[GGA-PBEsol] a-SiO2 (4.1 OH/nm²), band of the symmetric C-H stretch of CH2 bonded to C and N (one mode per cell) at the reacting site after the step O-H* + O-Hf(NEtMe)3* → (O)2Hf(NEtMe)2* + HNEtMe (earlier: Hf(NEtMe)4 binds at O-H and loses NEtMe as HNEtMe), simulation cell of 1.5 nm² (remark: one small patch, and a learned potential made the glass; the product may have lower forms): average length of the stretching bonds = 1.111 Å
[DD-r2SCAN] monoclinic HfO2, Rh_i center, overall spin moment 0 μB when the defect charge is +1, 1 μB when it is 0 (remark: one charge is never the lowest (negative U); the host also self-traps holes; such barriers missed their lab check, and real ones can be far lower): classical activation energy for hole capture at charge 0, from the CC diagram = 2.05 eV, activation barrier for capture of a hole at charge 0, Marcus model = 1.69 eV
[r2SCAN ΔSCF] amorphous InGaZnO4, O atom (neighbours Ga at 1.89 Å (which has 4 O), In at 2.05 Å (5 O), In at 2.22 Å (5 O); 1.94 Å from the defect) at an O vacancy holding one H (charge -1; as H on metal; the missing O was bonded to 2 In and 1 Ga; nearest metals Ga at 2.1 Å, Ga at 2.3 Å, In at 2.6 Å, In at 2.8 Å and In at 3.5 Å) (remark: not checked against measurements; a learned potential made the glass; it may ionize in a larger cell; metals trap two of the electrons, and in HSE06 such forms are almost never as stable as charge +1; without the cell's charged background, about 0.2 eV higher per unit of positive charge): oxygen 1s core-level binding energy minus its mean value in the film without defects = -0.09 eV
[transition-state theory on rev-vdW-DF2//r2SCAN+rVV10 (no better than guessing on published processes)] TiN(111), with a full layer of O in the places of the next N, and H on one O in three versus amorphous SiO2 with 4.1 OH per nm², initial uptake of MoCl5 after the inhibitor bis(dimethylamino)dimethylsilane (100 Pa; a layer with a one-molecule gap in each cell wherever it stays), precursor at 10 Pa (remark: this method missed its lab check on sticking probabilities; first steps on ideal surfaces, not a film's selectivity; one patch of a glass that a learned potential made; the slab has a lower form; this approach missed its lab check on selectivity; uptake on oxidised TiN is rough): log₁₀(r(oxidised TiN)/r(SiO2)), T = 250 °C = 6.9
[ωB97M-V with measured sublimation enthalpies] reaction IrCp(CO)2(g) + 10 HCOOH(g) → Ir(s) + 17 CO(g) + 15/2 H2(g) + 5 H2O(g) (remark: this method missed its lab check): ΔH(298 K) of reaction = 9.65 eV
[harmonic transition-state theory on rev-vdW-DF2] CHC(O)CHO + O → CHC(O)CO + OH reaction with all species adsorbed on Cu(111) (remark: this method missed its lab check on barriers): log10 of the forward rate constant in s⁻¹ at 200 °C, per site at unit coverages = 5.4, log10 of the forward rate constant in s⁻¹ at 300 °C, per site at unit coverages = 6.8, log10 of the forward rate constant in s⁻¹ at 400 °C, per site at unit coverages = 7.7, log10 of the reverse reaction rate per site in s⁻¹ at unit coverages and 300 °C = 6.0
[rev-vdW-DF2] reaction MoO(PhMe)* → MoO* + PhMe* on Mo(110) (remark: this method missed its lab check; the saddle has no imaginary mode on a rigid slab): transition-state energy relative to the adsorbed reactant = 0.89 eV
[HSE06 on r2SCAN geometries] In-Zn-O in the amorphous phase (In:Zn at. ratio 1:5), O atom (bonded to 1 In and 3 Zn at 1.99 to 2.09 Å), non-defective cell, melt-quench realization 2 (remark: such values missed their lab check; a learned potential made the glass): oxygen-17 quadrupolar coupling C_Q = -3.18 MHz
[harmonic transition-state theory on optB88-vdW//rev-vdW-DF2] decomposition of adsorbed CH3C(C)CHC(C)CH3 to adsorbed CH3C(C)CH and adsorbed CH3CC on Ru(0001) with 3.9 preadsorbed N atoms per nm², A = 1.02 nm² (remark: the same calculation in rev-vdW-DF2 missed its lab check on clean surfaces' barriers; the layer rearranges into a higher form than its reference, and a lower one may exist; the search may have missed a lower arrangement of the layer): lg(k_fwd/s⁻¹) at 200 °C = -2.4, lg(k_fwd/s⁻¹) at 300 °C = 0.4, lg(k_fwd/s⁻¹) at 400 °C = 2.4, log10 of the reverse reaction rate per site in s⁻¹ at unit coverages and 300 °C = 6.3
[PBE0-D3(BJ)//ωB97X-D3(BJ)] gas-phase SOF4 fragmenting into SF4 and atomic oxygen (remark: not checked against measurements): D_0 = 3.65 eV
[rev-vdW-DF2//r2SCAN+rVV10] bare W(110), reaction Hf(NMe2)4 → C8H23HfN4* + H* (by C-H scission; Hf(NMe2)4 = tetrakis(dimethylamido)hafnium) at a full inhibitor layer of 1,2,4-triazole (bound by triazole → C2H3N3*; 2.7 per nm²), less one molecule per cell,, 1.48 nm² cell (remark: not checked against measurements): ΔETS (vs. separated reactants) = -0.81 eV, transition-state energy relative to the adsorbed state = 0.83 eV, ΔETS, inhibited minus uninhibited surface, each at its best site = 2.23 eV, final-state energy with products adsorbed, relative to reactants at infinite separation = -2.16 eV
[scalar-relativistic CCSD(T)] isolated neutral Mo–Xe diatomic system, collision: head-on, energy: CM frame, electronic state: lowest found (remark: not checked against measurements): distance of closest approach at 1 eV = 2.530 Å, distance of closest approach at 10 eV = 1.875 Å, distance of closest approach at 30 eV = 1.583 Å, distance of closest approach at 100 eV = 1.267 Å, distance of closest approach at 300 eV = 0.983 Å, distance of closest approach at 1000 eV = 0.714 Å
[r2SCAN+rVV10 on r2SCAN geometries] excess Ru atom dissolved in methylated organosilicate (SiCOH), one –CH3 per Si, defect charge -1, EF at mid-gap, mean over cells (lowest-energy site in each) (remark: not checked against measurements; the glass is a bond-switching model): dissolution energy relative to bulk Ru = 5.89 eV, E_sol (ref. free Ru atom) = -0.78 eV
[r2SCAN+rVV10] amorphous Ta2O5 with 4.7 OH per nm², reaction HfCl4 → HfCl3* + Cl*, 1.27 nm² cell (remark: an unconfirmed saddle; one patch of a glass that a learned potential made; the slab has a lower form): q_Bader of the reacting Ta atom at the transition state = 2.97 e, q_Bader of the reacting O atom at the transition state = -1.29 e, q_Bader of the reacting Hf atom at the transition state = 2.58 e, q_Bader of the reacting Cl atom at the transition state = -0.66 e
[RPBE + harmonic transition-state theory on rescaled rev-vdW-DF2 geometries and vibrations] outward fluorine transport at the TiSi2(111) surface (C54 phase, Si termination), axes a < b < c, 1.5 F atoms/nm², from its most stable site up to 2.15 Å deep to that on the surface (remark: not checked against measurements; the clean surface is partly reconstructed; almost no barrier, so only a formal rate): log₁₀(k/s⁻¹) at 200 °C = 12.6, log₁₀(k/s⁻¹) at 300 °C = 12.7, log₁₀(k/s⁻¹) at 400 °C = 12.7
[a collision-limit estimate on CCSD(T)//PBE0-D3(BJ)] gas-phase reaction SbCl3(OH2) → SbCl3 + H2O (remark: not checked against measurements; a ligand is only loosely held; at the collision or kT/h limit): upper limit of log10 k∞ (k∞ in s⁻¹) at 200 °C = 13.0
[RPBE//r2SCAN+rVV10] Si(111) surface with each topmost Si atom bonded to one H atom, etch step (*Si)GeHCl2 + HCl(g) → *SiH + GeHCl3(g) (HCl breaking the last Ge-Si back bond), in-plane cell area of 1.15 nm² (remark: not checked against measurements): reactant adsorption energy (negative if bound) = 0.03 eV, energy of the separated products relative to the separated reactants = -0.45 eV, reaction energy from separated reactants to adsorbed products = -0.31 eV, desorption energy E_des of the volatile product = -0.14 eV
[rev-vdW-DF2] Co substituting for W in free-standing monolayer 2H-WS2 (remark: its spin or shape changed in this method; such values missed their lab check): (+1/0) level relative to the valence band maximum = 0.28 eV, (+1/0) level's depth below the conduction band minimum = 1.59 eV, charge-state transition energy E(+1/0) on the absolute vacuum scale = -5.65 eV
[PBEsol ΔSCF on r2SCAN+rVV10 geometries] clean NiSi(010) slab (Miller indices referred to the Pnma cell with b shortest), surface Ni atom (bonded to 4 Si, and to Cl of the adsorbate; 0.1 Å above the adsorbate-free surface's top heavy atom; one of 2 alike) beside intact adsorbed MoCl5, areal coverage of 0.89 per square nanometer (remark: its lab check passed, but had no case like this; the thin slab distorts; the surface is metastable, as it has a lower form; partly dissociated, with a bond stretched by over 18%; at best metastable, as a reacted form is lower): Ni 2p3/2 binding energy shift relative to the substrate peak = -0.86 eV
[r2SCAN ΔSCF on r2SCAN+rVV10 geometries] clean RuAl(110) surface, N atom (bonded to 2 C and Si, and to Ru of the surface; one of 2 alike) of intact adsorbed SiMe2(NMe2)2, areal coverage of 1.00 per square nanometer (remark: not checked against measurements; the hole is probably overscreened in this small cell): N 1s CLS (reference: N bonded to 2 C and Si in gaseous BDMADMS, adsorbate-free surface WF added) = 0.73 eV, final-state (screening) part of the N 1s shift (relative to N bonded to 2 C and Si in gaseous SiMe2(NMe2)2, after adding the adsorbate-free surface's work function) = -2.32 eV
[r²SCAN] α-Al2O3 in R-3c, Mg_Al-C_O complex, charge +1, C1 symmetry, local vibrational mode: the only one (remark: may lie within the host's longitudinal optical band): fractional contribution of the defect's carbon atom to the kinetic energy of the mode = 0.58, mode kinetic energy fraction on O at 1.55 Å from the defect's C = 0.12, mode kinetic energy fraction on O at 2.15 Å from the defect's Mg = 0.06, mode kinetic energy fraction on Al at 2.01 Å from the defect's C = 0.06, mode kinetic energy fraction on O at 1.59 Å from the defect's C = 0.06, angle between the c axis and the displacement of the defect C atom = 24 deg
[r2SCAN+rVV10] Si at the coincidence interface of Cu(111) with two sheets of graphene, 0.66 nm² per solute atom, 12:13 coincidence of surface unit cells, 16.1° in-plane rotation, strain in graphene of -1.5% and -1.5% (remark: the same calculation in r2SCAN missed its lab check; an idealized interface, with no sites tried inside the graphene): Δ(2γ_int) per solute atom in the Rice-Wang model, solute on the Cu fracture surface (negative = embrittling) = -0.07 eV, change in ideal work of separation per area, solute remaining on the Cu surface = -0.02 J m⁻²
[optB88-vdW//rev-vdW-DF2] SiHCl3 surface species on a CoSi2(111) slab with silicon termination (remark: the same calculation in rev-vdW-DF2 missed its lab check): adsorption energy (negative values indicate binding) = -0.50 eV, formation energy relative to HCl(g), SiH4(g) and H2(g) = -3.00 eV
[rev-vdW-DF2] solid Co(C7H10N2)2(C8H5F3NO)2 (C7H10N2 has SMILES CN(C)c1ccncc1, C8H5F3NO has SMILES [O-]C(=Cc1ccccn1)C(F)(F)F), molecular crystal, space group P-1, 1 formula unit per primitive cell (remark: this method missed its lab check on differences between like compounds; melting and decomposition are ignored; this method overstates metal-organics' vapor pressures, on average over tenfold; a free molecule has an imaginary mode; a very soft mode may overstate the entropy and pressure; this functional's sublimation energies depend on the pseudopotentials): log10(p_vap/Pa) at 25 °C = -17.3, log10(p_vap/Pa) at 275 °C = 0.4, log10(p_vap/Pa) at 325 °C = 2.2, log10(p_vap/Pa) at 375 °C = 3.6, T_sub(P_vap = 1 Torr) = 596 K